Simulation summary

formula	symmetry	system	method	remark	work function [eV]
Co2CuTi3	P-3m1, trigonal	(10-10) slab, 10.9 Å film	r²SCAN	doubtful	3.59
GaInScZr	P4mm, tetragonal	(110) slab, 4.3 Å film	r²SCAN	-	3.66
S2Se4Sn2Zr	-	substitutional As impurity at the Se site (site 4 of 4) in a sheet, 1 in 12	HSE	doubtful: the k-mesh, or the interpolation on it, may be too coarse	6.21
ZnIn2S4	-	neutral Zn vacancy in a sheet, 28-atom cell	LDA	doubtful	6.81
Se4SnTa	C2/m, monoclinic	atomically thin sheet, 1 layer	HSE06+D3(BJ)	doubtful	5.27
ScPt2In	-	(110) film, about 9 Å thick, with Ga for the outermost In	r²SCAN	-	4.13
Fe2Co	Fmmm	(001) surface, 17.8 Å film	r²SCAN	-	4.98
F3N2OSr6	C2/m, monoclinic	(010) slab, 11.1 Å film	LDA	-	2.83
MoTa2Ti	Immm, orthorhombic	(010) slab, 6.9 Å film	r²SCAN	-	4.76
Ag6Ba2La	-	(10-10)-oriented film, about 7 Å thick ({11-20} on the underlying hexagonal axes)	LDA	-	3.20
CuNi8	I4/mmm, tetragonal	(110) slab, 15.6 Å film	r²SCAN	-	4.87
AgSr4	I4/m, tetragonal	(001) slab, 6.0 Å film	HSE	-	2.77